Calculated properties

DFT-PBEsol predicts that rhombohedral Fe2BiLaO6 (R3, #146) (FM ordering) (remark: doubtful) has a formation enthalpy of -1.86 eV/atom.

DFT-PBEsol predicts that rhombohedral VTaTe2 (R-3m, #166) has a formation enthalpy of 0.19 eV/atom.

revPBE predicts that tetragonal HfAl2CaO6 (P4/mmm, #123) has a formation enthalpy of -2.66 eV/atom.

DFT (LDA) gives orthorhombic Al4NSb3 (Cmmm, #65) (remark: doubtful: it relaxed to a cell whose proportions differ from the given one's by over 8%) a formation enthalpy of 0.27 eV/atom.